Simulation summary

r²SCAN run on NiNbGe (space group Pnma), r2SCAN structure, axes b < a < c finished: ballistic conductance per area (across the (001) plane) = 0.357 ×10¹⁵ S/m², ballistic conductance per area (across the (100) plane) = 0.491 ×10¹⁵ S/m², ballistic conductance per area (across the (010) plane) = 0.298 ×10¹⁵ S/m², ballistic conductance per area (across the (110) plane) = 0.343 ×10¹⁵ S/m², ballistic conductance per area (across the (101) plane) = 0.445 ×10¹⁵ S/m², ballistic conductance per area (across the (011) plane) = 0.328 ×10¹⁵ S/m²
PBEsol ΔSCF on r2SCAN+rVV10 geometries run on clean α-Al2O3(0001) surface, surface O atom (bonded to 2 Al, and to Nb of the adsorbate; 0.3 Å above the adsorbate-free surface's top heavy atom) beside reacted NbCl5 (split into Cl4Nb (on Al and O) and Cl (on Al)), coverage 0.73 per nm² (remark: its lab check passed, but had no case like this; other products may be lower) finished: core-level O 1s binding energy (from the vacuum level of the adsorbate-free surface, calibrated to one measured line) = 536.45 eV, core-level O 1s binding-energy shift (relative to the substrate's own line) = 0.99 eV